[r2SCAN] LiFeTi2O6 (R3) (remark: not the ground state): volume = 10.0 Å³/atom
[HSE06] Al2BPAs2 (P3m1), (11-20) surface, 3.7 Å film: ionization potential = 5.41 eV
[r2SCAN] O₄Ti₂V (Fdd2) (remark: doubtful; without LO-TO splitting): highest zone-center phonon = 552 cm-1
[r2SCAN] Ca₂S₆SnZr (010) surface (P2₁/c), 7.0 Å film (remark: doubtful: it includes the strain energy of another functional's geometry): surface energy = 0.61 J/m2